Crystal & Case & Theory & Remark & Energy relative to the mean of the two neighbouring charge states (positive if this form is never stable) [eV] \\
\hline
amorphous InGaZnO4 (cooled at 270 K/ps) & O vacancy (charge +1; the missing O was bonded to 2 In and 1 Ga; nearest metals In at 2.0 Å, In at 2.1 Å, Ga at 2.3 Å, Ga at 3.5 Å and In at 3.8 Å) & HSE06 hybrid DFT & not checked against measurements; a learned potential made the glass & 0.41 \\